Formula	System	Theory	Remark	Result
bare α-Al2O3(0001)	surface Al atom (bonded to 3 O, and to Cl of the adsorbate; 0.5 Å above the adsorbate-free surface's top heavy atom) beside the adsorbed product of the step SiMe3Cl → SiMe3* + Cl*, coverage 0.73 per nm²	PBEsol ΔSCF on r²SCAN+rVV10 geometries	its lab check passed, but had no case like this; the product may have lower forms	Al 2p3/2 binding energy shift relative to the substrate peak -0.67 eV
bare RuAl(110)	surface Al atom (bonded to 6 Ru and 3 Al, and to Cl of the adsorbate; level with the adsorbate-free surface's top heavy atom) beside reacted HfCl4 (split into Cl3Hf (on Al and Ru) and Cl (on Al and Ru)), coverage 1.00 per nm²	r²SCAN ΔSCF on r²SCAN+rVV10 geometries	its lab check passed, but had no case like this; other products may be lower	Al 2p3/2 binding energy shift relative to the substrate peak 0.80 eV; initial-state contribution to the Al 2p3/2 core-level shift relative to the substrate peak 0.88 eV; final-state (screening) contribution to the Al 2p3/2 binding energy shift from the substrate line -0.08 eV
bare NiAl(110)	surface Al atom (bonded to 6 Ni and 4 Al, and to Cl of the adsorbate; level with the adsorbate-free surface's top heavy atom; one of 4 alike) beside reacted Cl2 (split into 2 × Cl (on Al and Ni)), coverage 1.08 per nm²	PBEsol ΔSCF on r²SCAN+rVV10 geometries	its lab check passed, but had no case like this; other products may be lower	Al 2p3/2 binding energy shift relative to the substrate peak 0.20 eV
(NH₂ + H)/AlN(101̄0) (one Al-NH₂ bond per top Al, one N-H bond per top N)	Al atom (in C4H10Al; bonded to 2 C, and to 2 N of the surface) of the adsorbed product of the step N-H* + AlEt3 → N-AlEt2* + C2H6, adsorbed at a surface density of 1.08 × 10¹⁴ per cm²	HSE06 ΔSCF on r²SCAN+rVV10 geometries	its lab check passed, but had no case like this; the product may have lower forms	Al 2p3/2 binding energy shift relative to the substrate peak -0.34 eV